Computed values

With DFT-PBEsol, we obtain for an In substitutional on Ge (In_Ge) in triclinic YMnGeO5 (P-1) (1/4 substitution) a substitution energy of 1.42 eV. Calculations on Si substituting for O in ilmenite CdSnO3 (R-3) (1 in 24) with r2SCAN+D3(BJ) yield a substitution energy of 6.15 eV. Calculations on N substituting for O (4-fold site) in La4Zr3O12 (R-3) (1 in 24) with SevenNet-0 (machine-learned potential) yield a substitution energy of 4.82 eV. With hybrid DFT (HSE06), we obtain for a Sn substitutional on Tl (Sn_Tl) in cubic Li3Tl (Fm-3m) (1/8 substitution) a substitution energy of -0.69 eV. Calculations on a Re substitutional on Cu (Re_Cu) in cubic Cu2O (dicopper oxide) (Pn-3m) (1/16 substitution) with hybrid DFT (HSE06) (remark: doubtful) yield a substitution energy of 3.82 eV. Calculations on a vanadium substitutional on Ca in titanite-type CaGe2O5 (C2/c) (1/4 substitution) with DFT-PBEsol yield a substitution energy of 4.37 eV. With DFT (r2SCAN), we obtain for a Si substitutional on Sb (Si_Sb) in rhombohedral CdInSbTe (R3m) (1/7 substitution) (remark: doubtful) a substitution energy of 1.46 eV. With PET-MAD-S 1.6 (machine-learned potential), we obtain for an As substitutional on P (As_P) in monoclinic Mo3P (trimolybdenum phosphide) (C2) (1/8 substitution) a substitution energy of 1.30 eV. With rVV10, we obtain for a Hf substitutional on Bi (Hf_Bi) in tetradymite-type Bi2Te2Se (R-3m) (1/14 substitution) (remark: doubtful) a substitution energy of -1.35 eV. Calculations on In substituting for Si in Mg2SiO4 (P-3m1) (1 in 6) with PET-OMat-S (machine-learned potential) yield a substitution energy of 6.24 eV. With DFT-PBEsol, we obtain for Br substituting for Se (4-fold site) in W4AlSe8 (F-43m) (1 in 16) a substitution energy of 0.43 eV. Calculations on Zn substituting for Al in NiAl2O4 (Fd-3m) (1 in 16) with DFT-PBEsol yield a substitution energy of 4.27 eV. With DFT (r2SCAN), we obtain for an I substitutional on Cl (I_Cl) (2-fold site) in tetragonal K2NaIrCl6 (I4/m) (1/18 substitution) a substitution energy of 0.98 eV. Calculations on a Si substitutional on C (Si_C) in rhombohedral Ni3C (trinickel carbide) (R-3c) (1/8 substitution) with hybrid DFT (HSE06) yield a substitution energy of 0.21 eV. With DFT-PBEsol, we obtain for a Hg substitutional on In (Hg_In) in tetragonal Nb3In (P4/mmm) (1/8 substitution) a substitution energy of 0.23 eV. Calculations on a Re substitutional on In (Re_In) in trigonal InSb (indium(III) antimonide) (P3m1) (1/18 substitution) with r2SCAN+D3(BJ)-ATM (remark: doubtful: it includes the strain energy of another functional's geometry) yield a substitution energy of 3.56 eV. Calculations on a Ru substitutional on Ir (Ru_Ir) in rhombohedral IrCoNi2Al4 (R-3m) (1/4 substitution) with r2SCAN+rVV10 (remark: doubtful: it includes the strain energy of another functional's geometry) yield a substitution energy of 0.25 eV. Calculations on a P substitutional on Si (P_Si) (site 3 of 5) in monoclinic GeSi5 (Cc) (1/60 substitution) with DFT (r2SCAN) yield a substitution energy of 0.30 eV. Calculations on a B substitutional on C (B_C) in trigonal V4Au2CN (P-3m1) (1/4 substitution) with r2SCAN+rVV10 yield a substitution energy of 0.91 eV. Calculations on a N substitutional on P (N_P) (site 5 of 6) in monoclinic ordered Ta0.25Nb0.75As0.25P0.75 (Cm) (1/12 substitution) with r2SCAN+SOC (remark: doubtful: it includes the strain energy of another functional's geometry) yield a substitution energy of 1.49 eV. With DFT (r2SCAN), we obtain for Re substituting for Sb (5-fold site) in stibnite Sb2S3 (Pnma) (1 in 16) (remark: doubtful: it includes the strain energy of another functional's geometry) a substitution energy of 1.51 eV. Calculations on a Cu substitutional on Pt (Cu_Pt) (site 3 of 4) in tetragonal HfPt9Sn2 (P4/mmm) (1/36 substitution) with DFT (r2SCAN) yield a substitution energy of 0.31 eV. With MACE-MPA-0 (machine-learned potential), we obtain for a S substitutional on N (S_N) (site 1 of 2) in monoclinic Sc2Hf3NbN6 (C2/m) (1/18 substitution) a substitution energy of 2.08 eV. Calculations on a Cd substitutional on Ga (Cd_Ga) in tetragonal MnCoGa2 (I4/mmm) (1/16 substitution) with PET-OMat-S (machine-learned potential) yield a substitution energy of 0.92 eV. Calculations on a N substitutional on C (N_C) in triclinic RbC2O2 (P-1) (1/12 substitution) with SOGGA11 (remark: doubtful: it includes the strain energy of another functional's geometry) yield a substitution energy of 2.34 eV. Calculations on As substituting for Sb in In3AlP3Sb (Pm) (1 in 4) with BLYP+D3 (remark: doubtful: it includes the strain energy of another functional's geometry) yield a substitution energy of -0.71 eV. Calculations on a Re substitutional on Zr (Re_Zr) in 1T-zirconium(IV) telluride (P-3m1) (1/9 substitution) with r2SCAN+rVV10 (remark: doubtful: it includes the strain energy of another functional's geometry) yield a substitution energy of 4.26 eV. With SevenNet-0 (machine-learned potential), we obtain for a Ge substitutional on In (Ge_In) (site 2 of 3) in orthorhombic In5AlP6 (Pmm2) (1/10 substitution) a substitution energy of 0.40 eV. With hybrid DFT (HSE06), we obtain for a Si substitutional on As (Si_As) in monoclinic InAsS (P2_1/m) (1/8 substitution) (remark: doubtful) a substitution energy of 0.71 eV. With PET-OMat-S (machine-learned potential), we obtain for a Mg substitutional on Ag (Mg_Ag) in rhombohedral AgNiTe2 (R-3m) (1/7 substitution) a substitution energy of -0.94 eV. With hybrid DFT (HSE06), we obtain for a Mg substitutional on Zn (Mg_Zn) (site 1 of 2) in triclinic Cd4Zn2STe5 (P1) (1/6 substitution) a substitution energy of -0.87 eV. Calculations on a Ga substitutional on Au (Ga_Au) in cubic Ni3AuC (Pm-3m) (1/8 substitution) with optB86b-vdW (remark: doubtful: it includes the strain energy of another functional's geometry) yield a substitution energy of -1.48 eV.